First-principles data

We ran DFT-r2SCAN on Mg(HSO4)2 (P21/c) and found that its shortest H–O bond length is 0.99 Å, its shortest S–O bond length is 1.45 Å and its shortest Mg–O bond length is 2.05 Å. We ran DFT-r2SCAN on TiFe3 (Fm-3m, #225) and found that its colour parameter L* is 78, its CIELAB a* (+ red, − green) is -2, its b* value is -2 and its C* (CIELAB color) is 2. We ran DFT-r2SCAN on Sr3Ga4Ge2 (C2/m, #12) and found that its modulus of rigidity (G) is 42.2 GPa, its elastic modulus is 99.1 GPa, its lateral contraction ratio ν is 0.17, its D_calc is 5.06 g/cm3, its bulk modulus B is 49.0 GPa and its universal elastic anisotropy index is 0.27. When C2H6Cd3I6N2O2 (Pnnm, #58) is calculated with DFT-HSE06, the calculated min. direct gap is 3.46 eV, the calculated band gap with SOC is 3.18 eV and the calculated direct band gap with SOC is 3.30 eV.